Simulation summary

compound	space group	theory	result
Co2SrGeO6	C2/c	r²SCAN+U	net spin moment 0.00 μB per atom
NbSeF2	Cmmm	DFT (r2SCAN)	mean atomic volume 15.5 Å³/atom
AgGeSiTe4	C2/m	r²SCAN+rVV10	mean atomic volume 30.7 Å³/atom
HfNiSe4	P2_1/m	r²SCAN+rVV10	calculated density 6.91 g/cm^3; energy relative to competing phases 117 meV atom⁻¹; E_coh per atom 4.56 eV per atom; DOS(E_F) 0.23 per eV per atom